DFT results

## FeZnSnO4 (Imma), Nb substituting for Sn, 1 in 4
r2SCAN meta-GGA results
density of states N(E) averaged over approximately EF ± 0.4 eV: 0.129 states/eV per atom
near-EF spin polarization: -93.78 %
total magnetic moment per cell: 15.03 μ_B
highest spin moment of any atom: 3.590 μ_B

## Ir5CoAl4 (P4/mmm), (110) surface, 6.3 Å film
HSE06 hybrid DFT results
density of states N(E) averaged over approximately EF ± 0.2 eV: 0.381 states/eV per atom
near-EF spin polarization: -13.15 %
highest spin moment of any atom: 2.448 μ_B

## Au2ThK2Te4 (C2/m), neutral vacant Th site, 36-atom cell, from the pure elements
HSE06 hybrid DFT results
remark: doubtful: it includes the strain energy of another functional's geometry
defect formation energy: 7.19 eV

## Ni3Co (R-3m), (10-10) surface plane, 4.2 Å film
r2SCAN meta-GGA results
surface energy σ: 2.51 J m⁻²

## Sn3Ge3Si2C4 (P1)
HSE06 hybrid DFT results
remark: doubtful: it includes the strain energy of another functional's geometry
E_form: 0.60 eV per atom

## Ti2CF2, isolated sheet
r2SCAN meta-GGA results
lattice parameter a: 3.039 Å
height difference Δz between the highest and lowest atoms: 4.741 Å

## HgFeO (C2/m), (100) surface plane, 4.3 Å film
PBEsol+SOC results
density of states N(E) averaged over approximately EF ± 0.2 eV: 0.646 states/eV per atom
highest spin moment of any atom: 2.622 μ_B
maximum absolute local orbital moment: 0.033 μ_B

## V5Si (Cmmm)
DFT (PBEsol) results
E_form: -0.27 eV per atom

## B2 AlPd, substitutional Hf impurity at the Pd site, 1 in 16
HSE06 hybrid DFT results
density of states N(E) averaged over approximately EF ± 0.4 eV: 0.338 states/eV per atom

## Bi2CaF8, (100)-oriented slab, about 8 Å thick (on the ordered crystal's own axes), with Cl for the outermost F
HISS results
VBM depth below vacuum: 6.69 eV

## CoK5SeO2 (P4/mmm), neutral vacant Se site, 36-atom cell
r2SCAN meta-GGA results
computed largest Eg near the Fermi energy: 0.331 eV
computed occupied-unoccupied gap: 0.225 eV

## BiTeS2O (P4/nmm), (101) surface, 11.3 Å film
DFT (PBEsol) results
workfunction: 4.64 eV

## BiAgCaSr (F-43m)
ωB97X results
remark: doubtful
computed largest Eg near the Fermi energy: 4.202 eV
computed occupied-unoccupied gap: 4.202 eV

## Cu6Zn (R-3), (10-11) surface, 4.2 Å film
DFT (PBEsol) results
workfunction: 4.35 eV

## MoNb6 (C2/m), (100) surface plane, 5.1 Å film
SOGGA results
remark: doubtful: it includes the strain energy of another functional's geometry
surface energy σ: 2.80 J m⁻²

## corundum-type Ti2O3 (R-3c), Cr substituting for Ti, 12.5% Cr
HSE06 hybrid DFT results
total magnetic moment per cell: 2 μ_B
highest spin moment of any atom: 2.545 μ_B

## WRu12 (Im-3), (001) surface, 7.1 Å film
r2SCAN meta-GGA results
⟨dNN⟩: 2.465 Å
vertical distance between the film's topmost and bottommost nuclei: 5.892 Å
smallest interatomic separation: 2.440 Å

## MnW2Ti (F-43m), (110) surface plane, 6.5 Å film
optB86b-vdW results
remark: doubtful: it includes the strain energy of another functional's geometry
surface energy σ: 3.26 J m⁻²

## Ga4Co5Mn (P4/mmm), (110) surface plane, 8.0 Å film
BEEF-vdW results
remark: doubtful: it includes the strain energy of another functional's geometry
surface energy σ: 1.61 J m⁻²

## Al4In4N2As3P3 (Cm)
r2SCAN meta-GGA results
E_form: -0.43 eV per atom

## Pb3Pd2NiLu3 (P-6)
r2SCAN meta-GGA results
density of states N(E) averaged over approximately EF ± 0.4 eV: 0.398 states/eV per atom
E_mix (ref. LuNiPb and LuPdPb, both P-62m): 15.50 meV/atom

## HfY2P3 (I4/mmm), neutral vacant Hf site, 30-atom cell, from the pure elements
PET-OMAD-S (machine-learned potential) results
defect formation energy: 3.99 eV

## PtHf10Sb5 (C2), neutral vacant Hf site (15-fold site), 32-atom cell
r2SCAN meta-GGA results
average nearest-neighbor outward relaxation at the defect site: -0.001 Å
largest displacement of a host atom: 0.215 Å

## Cu4C4N4Se3S (R3m)
r2SCAN meta-GGA results
average volume per atom: 18.9 Å³/atom

## Zn2La3 (I4/mmm), (001) surface plane, 9.5 Å film
r²SCAN+SOC results
remark: doubtful: it includes the strain energy of another functional's geometry
surface energy σ: 0.67 J m⁻²

## cubic perovskite strontium nickelate, substitutional Co impurity at the Ni site, 1 in 8
DFT (PBEsol) results
remark: doubtful
density of states N(E) averaged over approximately EF ± 0.4 eV: 1.033 states/eV per atom
near-EF spin polarization: -37.55 %
total magnetic moment per cell: 7.944 μ_B
highest spin moment of any atom: 1.836 μ_B

## Hf3Co2Zn3 (P-62m), (10-10) surface, 17.4 Å film
r2SCAN meta-GGA results
surface energy σ: 2.38 J m⁻²

## AlGa2ScO6 (C2/c)
DFT-LDA results
remark: doubtful: it includes the strain energy of another functional's geometry
E_form: -2.85 eV per atom

## RuIr2Co (I4/mmm), (100) surface, 5.6 Å film
HSE06 hybrid DFT results
remark: doubtful
workfunction: 5.02 eV

## B6C (R-3m), substitutional Zn impurity at the B site (next to 1 C), 1 in 48
PET-OMat-S (machine-learned potential) results
substitution energy E_sub: 3.04 eV

## TeI4 (P-1), neutral I vacancy (site 3 of 4), 30-atom cell
rVV10 results
total magnetic moment per cell: 1 μ_B
highest spin moment of any atom: 0.284 μ_B

## In2AgNi2, (11-20)-oriented slab, about 9 Å thick, with Pd for the outermost Ag
r2SCAN meta-GGA results
workfunction: 4.49 eV